First-principles data

tetragonal CuHg2AlS4 (I-42m, #121)
functional: HSE06 hybrid DFT
average volume per atom: 22.1 Å^3/atom

AuAlS2 (R-3m)
functional: r2SCAN meta-GGA
average volume per atom: 19.3 Å^3/atom